First-principles data

1. Bi2YInO6 in #7: MACE-MPA-0 (machine-learned potential) ΔEf -2.0 eV/atom
2. HfZr7C4N in #160: PET-MAD-S 1.6 (machine-learned potential) ΔEf -1.0 eV/atom
3. SrMg5Se5S in #8: r2SCAN ΔEf -1.6 eV/atom
4. Cs3RbNa2As2 in #156: HSE06 ΔEf -0.4 eV/atom
5. InGaSe3 in #11, isolated sheet, 1-layer slab: GAM (remark: doubtful: it includes the strain energy of another functional's geometry) ΔEf -0.4 eV/atom
6. Ca6VS4O4 in #139: PBEsol ΔEf -2.2 eV/atom
7. Sr2YCu3O6 in #123: r²SCAN+D3(BJ)-ATM (remark: doubtful: it includes the strain energy of another functional's geometry) ΔEf -2.2 eV/atom
8. AgTlO2 in #166: HSE06 (remark: doubtful: it includes the strain energy of another functional's geometry) ΔEf -0.4 eV/atom
9. Ta4Pt5Zn in #123: PBEsol ΔEf -0.7 eV/atom
10. Ni3Sb in Pm-3m: r2SCAN ΔEf -0.1 eV/atom [measured: Ni3Sb (δ, Pmmn): formation enthalpy -75.3 kJ/mol, or -0.195 eV/atom]
11. Nb2V3Mo2 in #166: SevenNet-0 (machine-learned potential) ΔEf -0.1 eV/atom
12. TiWCu in P4/nmm: r2SCAN ΔEf -0.1 eV/atom
13. Rh6Zn5B in #71: r²SCAN+SOC (remark: doubtful: it includes the strain energy of another functional's geometry) ΔEf -0.4 eV/atom
14. Co6CuAg in #25: HSE06 (remark: doubtful: the cell isn't fully relaxed) ΔEf 0.1 eV/atom
15. Ca2WO5 in #5: r2SCAN ΔEf -2.9 eV/atom
16. BeAg2SiTe3Se in #1: PBEsol ΔEf -0.2 eV/atom